DFT results

r2SCAN+rVV10 gives Ca₃IrC₄ (space group C2/m) (spin polarization neglected) a V/N of 16.0 Å^3/atom.